Computed values

Within B2GP-PLYP-D3(BJ)//ωB97X-D3(BJ), the reaction SO3(g) + e⁻ → SO2⁻(g) + O(g) (remark: not checked against measurements) is found to have a thermochemical threshold energy at 0 K of 2.21 eV.
Within r2SCAN-D4//ωB97X-D3(BJ), the gas-phase dissociative ionization e⁻ + i-C3F7CN → CF3CFCN⁺ + CF3 + 2 e⁻ (parent molecule: heptafluoroisobutyronitrile) is found to have a thermochemical threshold energy at 0 K of 13.28 eV.
Within B2GP-PLYP-D3(BJ)//ωB97X-D3(BJ), the reaction MnCl(CO)4(g) + e⁻ → MnCl(CO)3⁻(g) + CO(g) (remark: not checked against measurements; the double hybrid and the other functionals disagree; spin-contaminated) is found to have a thermochemical threshold energy at 0 K of -0.17 eV.
Within CCSD(T)//ωB97X-D3(BJ), the gas-phase dissociative electron attachment e⁻ + Te2 → Te⁻ + Te (parent molecule: ditellurium) (remark: not checked against measurements) is found to have a thermochemical threshold energy at 0 K of 0.37 eV.
Within ωB97M-V//ωB97X-D3(BJ), the gas-phase dissociative electron attachment e⁻ + BH2(OSiMe3) → BH2⁻ + OSiMe3 (remark: not checked against measurements; a ground state's spin is unsure) is found to have a thermochemical threshold energy at 0 K of 6.31 eV.
Within ωB97M-V//ωB97X-D3(BJ), the gas-phase dissociative electron attachment e⁻ + MoO2(OMe)2 → MoO2(OMe)⁻ + OCH3 (remark: not checked against measurements) is found to have a thermochemical threshold energy at 0 K of 2.11 eV.
the gas-phase reaction e + WHCl → WH + Cl⁺ + 2e was studied in CCSD(T)//ωB97X-D3(BJ) (remark: not checked against measurements), where its thermochemical threshold energy at 0 K equals 17.20 eV.
Within PBE0-D3(BJ)//ωB97X-D3(BJ), the WH2F⁺ + F + 2e⁻ channel in electron ionization of gaseous WH2F2 (remark: not checked against measurements; a ground state's spin is unsure) is found to have a thermochemical threshold energy at 0 K of 14.22 eV.